r2SCAN run on cubic LiF (lithium fluoride) (Fm-3m, No. 225), tensile loading in the [110] direction, uniaxial stress state (remark: past the first instability in r2SCAN) finished: minimum eigenvalue of the acoustic tensor at 15% tensile strain = 4.4 GPa, minimum eigenvalue of the acoustic tensor at 22.5% tensile strain = -7.3 GPa
r2SCAN run on MgF2 (P42/mnm), rutile-type structure, in tension along [110], other stresses relaxed finished: minimum eigenvalue of the acoustic tensor at 7.5% tensile strain = 22.0 GPa
r2SCAN run on cubic CoSi2 (cobalt disilicide) (Fm-3m, No. 225), C1 fluorite lattice, fully relaxed shear along [001] on the (110) plane finished: lowest Christoffel eigenvalue ρv² over all propagation directions at 10.5% shear strain = 17.4 GPa
r2SCAN run on cubic AlAs (aluminum arsenide) (F-43m, No. 216), compressive loading in the [111] direction, uniaxial stress state finished: stiffness of the softest long-wavelength acoustic mode at 12% compressive strain = 22.4 GPa, stiffness of the softest long-wavelength acoustic mode at 18% compressive strain = 12.7 GPa
r2SCAN run on cubic PtAl2 (platinum dialuminide) (Fm-3m, No. 225), fluorite structure, uniaxial tension along [221], all other stress components relaxed finished: minimum eigenvalue of the acoustic tensor at 10% tensile strain = 3.9 GPa
r2SCAN run on cubic AlP (aluminum phosphide) (F-43m, No. 216), tensile loading in the [110] direction, uniaxial stress state finished: minimum eigenvalue of the acoustic tensor at 22.5% tensile strain = 7.4 GPa
r2SCAN run on cubic Ru (ruthenium) (Fm-3m, No. 225), compressive loading in the [100] direction, uniaxial stress state (remark: run without spin, though a magnetic state lies lower at the highest stress) finished: stiffness of the softest long-wavelength acoustic mode at 8% compressive strain = 142.2 GPa
r2SCAN run on hexagonal Ge3N4 (germanium nitride) (P6_3/m, No. 176), structure type β-Si3N4, shear loading on (0001) parallel to [-12-10], other σ_ij = 0 finished: lowest Christoffel eigenvalue ρv² over all propagation directions at 24.5% shear strain = 14.6 GPa
r2SCAN run on rhombohedral GeTe (germanium telluride) (R3m, No. 160), polar rhombohedral phase, uniaxial tensile stress along [10-1-1], lateral stresses relaxed finished: minimum eigenvalue of the acoustic tensor at 8.8% tensile strain = 1.0 GPa
r2SCAN run on WC (P-6m2), WC-type structure, under a constant hydrostatic pressure of 8 GPa, in tension along [0001], other stresses relaxed, stress and strain counted from the hydrostatic state (remark: past the first instability in r2SCAN) finished: minimum eigenvalue of the acoustic tensor at 15% tensile strain = 138.3 GPa, minimum eigenvalue of the acoustic tensor at 22.5% tensile strain = 57.2 GPa
r2SCAN run on cubic Al3Sc (scandium trialuminide) (Pm-3m, No. 221), Cu3Au-type (L1_2) structure, compressive loading along [110], other stress components fully relaxed (remark: past the first instability in r2SCAN) finished: stiffness of the softest long-wavelength acoustic mode at 18% compressive strain = -6.1 GPa, stiffness of the softest long-wavelength acoustic mode at 20% compressive strain = -29.7 GPa, stiffness of the softest long-wavelength acoustic mode at 30% compressive strain = -201.0 GPa
r2SCAN run on RuO2 (P42/mnm), rutile-type structure, in tension along [001], other stresses relaxed finished: minimum eigenvalue of the acoustic tensor at 10% tensile strain = 19.6 GPa, minimum eigenvalue of the acoustic tensor at 12.5% tensile strain = 19.1 GPa
r2SCAN+rVV10 run on Sb2Te3 (R-3m), tetradymite structure, in tension along [10-10], other stresses relaxed (remark: past the first instability in r2SCAN+rVV10) finished: minimum eigenvalue of the acoustic tensor at 7.5% tensile strain = 8.5 GPa, minimum eigenvalue of the acoustic tensor at 10% tensile strain = 4.9 GPa, minimum eigenvalue of the acoustic tensor at 12.5% tensile strain = 3.2 GPa, minimum eigenvalue of the acoustic tensor at 22.5% tensile strain = 3.8 GPa
r2SCAN run on tetragonal TiAl (titanium aluminide) (P4/mmm, No. 123), L1_0, shear on (111) along [11-2] with the remaining stress components relaxed to zero (remark: run without spin, though a magnetic state lies lower at the highest stress) finished: lowest Christoffel eigenvalue ρv² over all propagation directions at 10.5% shear strain = 26.8 GPa
r2SCAN run on cubic InAs (indium arsenide) (F-43m, No. 216), uniaxial tension along [100] superimposed on a constant hydrostatic pressure of 8 GPa, other stress components relaxed, stress and strain relative to the hydrostatic state (remark: past the first instability in r2SCAN) finished: minimum eigenvalue of the acoustic tensor at 20% tensile strain = -2.0 GPa, minimum eigenvalue of the acoustic tensor at 22.5% tensile strain = -3.4 GPa, minimum eigenvalue of the acoustic tensor at 25% tensile strain = -4.6 GPa, minimum eigenvalue of the acoustic tensor at 27.5% tensile strain = -5.4 GPa
r2SCAN run on ZrN (Fm-3m), in biaxial tension in (110), equal strains in the plane, free along its normal (remark: past the first instability in r2SCAN) finished: stiffness of the softest long-wavelength acoustic mode at 10% biaxial strain = 51.6 GPa, stiffness of the softest long-wavelength acoustic mode at 12% biaxial strain = 27.8 GPa, stiffness of the softest long-wavelength acoustic mode at 20% biaxial strain = -83.4 GPa